Au2NpSi2(101) [I4/mmm], terminated by a half layer of Np, with Au beneath / DFT-r2SCAN / E_surf: 1.2 J m⁻²
WCaBa2O6(101) [I4/m], terminated by a half layer of Ca, with BaO beneath / DFT-r2SCAN / E_surf: 1.2 J m⁻²
scheelite-type MoSrO4(101) [I4_1/a], Sr-terminated, with O beneath / DFT-r2SCAN / E_surf: 0.7 J m⁻²
L12 GaNi3(110), terminated by a half layer of Ni, with NiGa beneath / DFT-r2SCAN / E_surf: 2.2 J m⁻²
NaTl-type ZnLi(100), ZnLi-terminated, with ZnLi beneath / DFT-r2SCAN / E_surf: 0.9 J m⁻²
MgGe2O5(110) [P-1], O-terminated, with O, O and O beneath / DFT-r2SCAN / E_surf: 1.0 J m⁻²
Co2HoGe2(001) [I4/mmm], terminated by a half layer of Ho, with Ge beneath / DFT-r2SCAN / E_surf: 1.5 J m⁻²
Ru2SrGe2(101) [I4/mmm], terminated by a half layer of Sr, with Ru beneath / DFT-r2SCAN / E_surf: 1.7 J m⁻²